cubic GaAs (No. 216) (stretched along [110], otherwise unconstrained) was studied in r2SCAN meta-GGA, where its transverse strain perpendicular to the loading direction and to [001] at 1% tensile strain equals 0.0 %, its transverse strain perpendicular to the loading direction and to [001] at 2.5% tensile strain equals 0.0 %, its transverse strain perpendicular to the loading direction and to [001] at 5% tensile strain equals 0.0 %, its transverse strain perpendicular to the loading direction and to [001] at 7.5% tensile strain equals -0.1 %, its transverse strain perpendicular to the loading direction and to [001] at 10% tensile strain equals 0.0 % and its transverse strain perpendicular to the loading direction and to [001] at 12.5% tensile strain equals 0.1 %.